orthorhombic MgCa₂Te₃ [Immm, orthorhombic] was studied in PBEsol, where its transverse elastic wave velocity in the polycrystal equals 2.374 km s⁻¹ and its θ_D from elastic constants equals 254.0 K. Within PBEsol, tetragonal Ga₂CoIr₂FeMn₂ [P4̄m2, tetragonal] is found to have a transverse elastic wave velocity in the polycrystal of 2.590 km s⁻¹ and a θ_D from elastic constants of 373.4 K. Within r²SCAN, orthorhombic BiAl₂SbO₈ [Immm, orthorhombic] is found to have a transverse elastic wave velocity in the polycrystal of 4.191 km s⁻¹ and a θ_D from elastic constants of 630.7 K. orthorhombic ZnCuCsSe₂ [Cmme, orthorhombic] was studied in PBEsol, where its transverse elastic wave velocity in the polycrystal equals 1.462 km s⁻¹ and its θ_D from elastic constants equals 163.1 K. monoclinic Zn₄Mg₃Te₇ [Cm, monoclinic] was studied in PBEsol, where its transverse elastic wave velocity in the polycrystal equals 1.882 km s⁻¹ and its θ_D from elastic constants equals 201.8 K. Within PBEsol, tetragonal Ni₂CoTiGe₂ [P4mm, tetragonal] (constrained to the TiPdNi₂Ge₂ lattice) is found to have a transverse elastic wave velocity in the polycrystal of 2.365 km s⁻¹ and a θ_D from elastic constants of 331.7 K. Within PET-OMat-S (machine-learned potential), orthorhombic AgPd₆Hf [Amm2, orthorhombic] is found to have a transverse elastic wave velocity in the polycrystal of 2.090 km s⁻¹ and a θ_D from elastic constants of 277.1 K. FeN [I4/mmm] was studied in r²SCAN, where its transverse elastic wave velocity in the polycrystal equals 3.340 km s⁻¹ and its θ_D from elastic constants equals 538.0 K.